Simulation summary

crystal & symmetry & functional & hole mass parallel to the c-axis [mₑ] & m_h* along b [mₑ] & hole effective mass along the a axis [mₑ] \\
\hline
Na2RhH5 & Pnma & r²SCAN & 13 & 15 & 21 \\